We ran DFT-HSE06 on the Ti_Al-H_i associate in aluminium nitride (AlN) (charge -2, spin 1, about Cs symmetry, nucleus: Al with 4 N at 1.83 to 1.91 Å, 3.23 Å from the atom with the most spin, mean of 2 alike) (remark: the isotropic part lacks core polarization) and found that its principal ²⁷Al hyperfine coupling of smallest magnitude is 4.77 MHz, its principal ²⁷Al hyperfine coupling of second-largest magnitude is 5.08 MHz and its largest-magnitude principal component of A(²⁷Al) is 6.49 MHz.
We ran DFT-HSE06 on the C_Al-Zn_Al associate in sapphire (aluminum(III) oxide) (charge -1, spin 1/2, about C1 symmetry, nucleus: Al with 6 O at 1.75 to 2.06 Å, 3.1 Å from the atom with the most spin) (remark: the isotropic part lacks core polarization) and found that its principal ²⁷Al hyperfine coupling of smallest magnitude is 20.7 MHz, its principal ²⁷Al hyperfine coupling of second-largest magnitude is 20.9 MHz and its largest-magnitude principal component of A(²⁷Al) is 26.6 MHz.